Task: estimate the GAM result for monoclinic Cs₃PbSb₃ (No. 8).
Answer: near-Fermi-level density of states (DOS, window half-width ≈ 0.2 eV) 0.124 states/eV per atom